Computed values

With DFT (PBE), we obtain for InGa2AlO6 (Cm) (-1.6% biaxial strain in the (001) plane) a unit cell dimension a of 12.32 angstrom, a unit-cell parameter b of 3.080 angstrom, a c-axis lattice parameter of 6.170 angstrom, a density of 5.522 g/cm^3, an average nearest-neighbor distance of 1.893 angstrom and a minimum first-shell distance around Al of 1.823 angstrom.

With PBE+D3(BJ), we obtain for hexagonal PbZnTe2 (P-6m2) (at 0.5 GPa) a unit cell dimension a of 4.293 angstrom, a c-axis lattice parameter of 17.57 angstrom, a density of 6.250 g/cm^3, an average nearest-neighbor distance of 2.778 angstrom, a minimum first-shell distance around Te of 2.556 angstrom and a longest Te–X distance (X = first-shell neighbor) of 2.999 angstrom.

Calculations on tetragonal NaNbO2S (P4/mmm) (at 15 GPa) with DFT (PBEsol) yield a unit cell dimension a of 3.821 angstrom, a c-axis lattice parameter of 4.768 angstrom, a density of 4.292 g/cm^3, an average nearest-neighbor distance of 2.164 angstrom, a minimum first-shell distance around Na of 2.702 angstrom and a longest Na–X distance (X = first-shell neighbor) of 2.702 angstrom.

Calculations on HgZn3S4 (Pm) (at 3 GPa) with DFT (PBEsol) yield a unit cell dimension a of 6.299 angstrom, a unit-cell parameter b of 3.800 angstrom, a c-axis lattice parameter of 6.647 angstrom, a density of 5.479 g/cm^3, an average nearest-neighbor distance of 2.314 angstrom and a minimum first-shell distance around Zn of 2.266 angstrom.

With DFT (PBE), we obtain for tetragonal Ca3Hf3Al2C2 (P-4m2) a unit cell dimension a of 4.657 angstrom, a c-axis lattice parameter of 9.477 angstrom, a density of 5.927 g/cm^3, an average nearest-neighbor distance of 2.494 angstrom, a minimum first-shell distance around C of 2.177 angstrom and a longest C–X distance (X = first-shell neighbor) of 2.561 angstrom.

Calculations on orthorhombic WTiO4 (Cmmm) (at 6 GPa) with DFT (PBEsol) yield a unit cell dimension a of 6.577 angstrom, a unit-cell parameter b of 6.796 angstrom, a c-axis lattice parameter of 2.813 angstrom, a density of 7.809 g/cm^3, an average nearest-neighbor distance of 1.951 angstrom and a minimum first-shell distance around W of 1.939 angstrom.

With DFT (PBEsol), we obtain for VHf2NbO8 (Cmm2) a unit cell dimension a of 6.676 angstrom, a unit-cell parameter b of 6.717 angstrom, a c-axis lattice parameter of 6.210 angstrom, a density of 7.499 g/cm^3 and an average nearest-neighbor distance of 1.997 angstrom.

Calculations on tetragonal hafnium oxide (P42/nmc) with DFT (PBEsol) yield a unit cell dimension a of 3.566 angstrom, a c-axis lattice parameter of 5.147 angstrom, a density of 10.68 g/cm^3 and an average nearest-neighbor distance of 2.067 angstrom. Measurements on HfO2 (phase not stated) find a density of 10.2 g/cm³.

Calculations on cubic Hf9Mn6CoIn14 (Fm-3m) with DFT (PBE) yield a unit cell dimension a of 13.40 angstrom.

Calculations on monoclinic Si8C7Ge (Pm) (-1.2% uniaxial strain along [001]) with DFT (r2SCAN) yield a unit cell dimension a of 5.551 angstrom, a unit-cell parameter b of 3.141 angstrom, a c-axis lattice parameter of 10.51 angstrom, a density of 3.508 g/cm^3, an average nearest-neighbor distance of 1.900 angstrom and a minimum first-shell distance around Ge of 2.175 angstrom.

Calculations on tetragonal Ba2PbSnO6 (P4/mmm) (-1% uniaxial strain along [110]) with DFT (r2SCAN) yield a unit cell dimension a of 5.940 angstrom, a c-axis lattice parameter of 4.224 angstrom, a density of 7.761 g/cm^3, an average nearest-neighbor distance of 2.250 angstrom, a minimum first-shell distance around Sn of 2.037 angstrom and a longest Sn–X distance (X = first-shell neighbor) of 2.112 angstrom.

With DFT (PBE), we obtain for rhombohedral ordered Zr0.2Ti0.8N (R-3m) (+0.8% biaxial strain in the (10-10) plane) a unit cell dimension a of 3.051 angstrom, a c-axis lattice parameter of 37.74 angstrom, a density of 5.736 g/cm^3, an average nearest-neighbor distance of 2.147 angstrom, a minimum first-shell distance around Zr of 2.261 angstrom and a longest Zr–X distance (X = first-shell neighbor) of 2.268 angstrom.